1. TiRh3 (Pm-3m): vdW-DF-cx near-Fermi-level density of states (DOS, window half-width ≈ 0.4 eV) 0.905 states/eV per atom
2. BeZn3S2Se2 (Cmm2), neutral Zn vacancy (site 2 of 2), 32-atom cell: DFT (r2SCAN) (remark: doubtful: the moment doesn't fit the electron count, so bands are partly filled on this k-mesh) total spin moment per cell 0.889 μ_B, maximum local spin moment 0.152 μ_B
3. VHf2CN2 (P3m1), point defect Ti_Hf (next to 6 N), substituted fraction x = 1/8: DFT-PBEsol (remark: doubtful: the cells may differ in a second way, such as a distortion that only some of them made, so their differences needn't come from the stated change) near-Fermi-level density of states (DOS, window half-width ≈ 0.4 eV) 0.360 states/eV per atom
4. NiIrBaAs2 (100) surface (I-4m2), 8.0 Å thin film: r²SCAN+rVV10 work function Φ 3.48 eV
5. AlPdRhZr (100) surface (I-4m2), 6.2 Å thin film: DFT (r2SCAN) surface energy γ 1.82 J/m²
6. RuIrO4 (Cmmm), (010) surface, 9.5 Å film: DFT (LDA) work function Φ 6.06 eV
7. Al4Co6Rh5Ag (Cm): DFT (r2SCAN) (remark: doubtful: it relaxed to a cell whose proportions differ from the given one's by over 8%) formation energy from the elements -0.37 eV per atom
8. Y8C2BiSb3 (Amm2): DFT-PBEsol formation energy from the elements -0.84 eV per atom
9. AsP, point defect Ge_As in a sheet, 6.25% Ge doping: DFT-PBEsol total spin moment per cell 1 μ_B, maximum local spin moment 0.189 μ_B
10. HfGeN2O (Cm): HISS theoretical largest spacing between adjacent energy levels near the Fermi level 4.403 eV, theoretical electronic gap between occupied and empty levels 4.403 eV
11. AlBN2 (11-20) surface (R3m), 8.5 Å thin film: DFT (r2SCAN) electron affinity (EA) 2.20 eV
12. CuZr6As2 (P-62m): PET-OMAD-S (machine-learned potential) Hill-averaged shear modulus GH 57.13 GPa, VRH Young's modulus 147.3 GPa, elastic tensor component C11 194.8 GPa, elastic tensor component C12 78.97 GPa, elastic tensor component C13 86.91 GPa, elastic tensor component C33 155.5 GPa
13. K3VO4 (I-42m), (100) surface, 5.6 Å film: BLYP (remark: doubtful) theoretical smallest direct gap 3.257 eV
14. Zn3HgCd2Se6 (P3m1), neutral point defect O_i, 36-site supercell: r²SCAN+rVV10 theoretical largest spacing between adjacent energy levels near the Fermi level 0.647 eV, theoretical electronic gap between occupied and empty levels 0.647 eV
15. ZnTe (P42/mnm), (100) surface, 11.1 Å film: bond-order (force field) surface energy γ 0.47 J/m² [measured: ZnTe (F-43m): surface energy = 0.56 J/m² ((110) face, fracture energy, fracture experiments)]
16. Ni2CoMo (100) surface (I4/mmm), 8.7 Å thin film: mBEEF theoretical bandgap 0.00 eV